Computed values

| compound | space group | system | method | CBM depth below vacuum [eV] |
|---|---|---|---|---|
| Sc2Se2Te | R-3m | sheet, 1 layer | rVV10 | 4.71 |
| (010)-oriented ordered HgSe₀.₂Te₀.₈ surface | Cm, No. 8 | 4.6-Å-thick slab | PBE+D3(BJ) | 3.32 |
| InAl4Sb5 | R3m | (11-20) surface, 4.5 Å film | revPBE | 3.36 |
| Ba2YTaO6 | Fm-3m | (110) surface, 6.0 Å film | PBE | 2.79 |